ZnGa₂S₄ (P-42m) by an optimally tuned hybrid (PBE-based) => short-range HFX fraction αSR (tuned) 29.7 %, spread of the WF selected for tuning 1.99 Å²